{"compound": "low-cristobalite SiO₂(101) (single-silanol coverage: 4.9 nm⁻²)", "system": "band of the C-H stretch of CH2 bonded to C and N (the lower in wavenumber of 2 such; one mode per cell) at the reacting site after the step O-H* + Hf(NEtMe)4 → O-Hf(NEtMe)3* + HNEtMe, 1.6 nm² surface cell", "method": "r2SCAN+rVV10", "remark": "such values missed their lab check in r2SCAN+rVV10; the product may have lower forms", "harmonic vibrational wavenumber ν̃ [cm⁻¹]": 2922, "Morse estimate of the anharmonic vibrational wave number [cm⁻¹]": 2791, "harmonic frequency with H replaced by D [cm⁻¹]": 2133}
{"compound": "H-saturated Si(100)-2×1 (two H per dimer, one on each Si)", "system": "band of the rock of CH3 bonded to C (mixed with the C-C stretch of CH3 bonded to C; rock of CH3 bonded to N; the 2nd highest in wavenumber of 4 such; 4 modes per cell) at the reacting site after the step Si-H* + Hf(NEtMe)4 → Si-Hf(NEtMe)3* + HNEtMe, 1.2 nm² surface cell", "method": "rev-vdW-DF2", "remark": "the product may have lower forms", "mean harmonic wavenumber weighted by IR intensity [cm⁻¹]": 1048}
{"compound": "β-Si₃N₄(0001) surface terminated with 6.0 NH₂ and 6.0 NH per nm²", "system": "band of the bend of NH bonded to two Si (the lower in wavenumber of 2 such; one mode per cell) at the reacting site after the step N-H* + SiMe2(NMe2)2 → N-SiMe(NMe2)2* + CH4, 1.5 nm² surface cell", "method": "r2SCAN+rVV10", "remark": "such values missed their lab check in r2SCAN+rVV10; the product may have lower forms", "harmonic vibrational wavenumber ν̃ [cm⁻¹]": 867, "harmonic frequency with H replaced by D [cm⁻¹]": 632}
{"compound": "zincite (zinc oxide)", "system": "vacancy–nitrogen defect pair (Va_O–N_O), charge -1, Cs symmetry, local vibrational mode: the 3rd highest of 3, mainly a stretch of Zn-N", "method": "DFT-r2SCAN", "remark": "its lab check passed, but had no case like this; may lie within the host's longitudinal optical band", "ω_harm [cm⁻¹]": 607, "harmonic vibrational frequency with the defect's ¹⁴N replaced by ¹⁵N [cm⁻¹]": 592}
{"compound": "monoclinic HfO2", "space_group": "P21/c", "system": "C on O's site, charge +4, at a 3-fold site of O, C1 symmetry, local vibrational mode: the 2nd highest of 3, mainly a stretch of O-C", "method": "PBEsol at r2SCAN's lattice", "remark": "its lab check passed, but had no case like this", "ω_harm [cm⁻¹]": 1174}
{"compound": "surface-hydroxylated α-Al₂O₃(0001) with bridge-bonded OH at an areal density of 15.3 nm⁻²", "system": "band of the antisymmetric Mo-F stretch of F bonded to Mo (mixed with the bend of OH bonded to two Al; the lower in wavenumber of 2 such; one mode per cell) at the reacting site after the step O-H* + MoF6 → O-MoF5* + HF, 1.4 nm² surface cell", "method": "rev-vdW-DF2", "remark": "such values missed their lab check in r2SCAN+rVV10; the product may have lower forms; less sure, as it couples to atoms that were held", "harmonic vibrational wavenumber ν̃ [cm⁻¹]": 534}
{"compound": "gaseous TeF3", "system": "name: tellurium trifluoride", "method": "ωB97X-D3(BJ)", "harmonic frequency 1 of 6 (lowest to highest) [cm⁻¹]": 22, "harmonic frequency 2 of 6 (lowest to highest) [cm⁻¹]": 200, "harmonic frequency 3 of 6 (lowest to highest) [cm⁻¹]": 313, "harmonic frequency 4 of 6 (lowest to highest) [cm⁻¹]": 574, "harmonic frequency 5 of 6 (lowest to highest) [cm⁻¹]": 587, "harmonic frequency 6 of 6 (lowest to highest) [cm⁻¹]": 693}
{"compound": "H-capped, bilayer-stepped (000-1) surface of the 4H polytype of SiC", "system": "loss peak (mostly the Si-H stretch of SiH bonded to three C) in the infrared difference spectrum (after less before, reacting groups only, field normal to the surface, 20 cm-1 line width) of the step SiH2(g) + H* → SiH3* (at a surface Si atom at a step's edge; with very narrow terraces), 2.6 nm² surface cell", "method": "r2SCAN+rVV10", "remark": "the product may have lower forms", "harmonic vibrational wavenumber ν̃ [cm⁻¹]": 2132}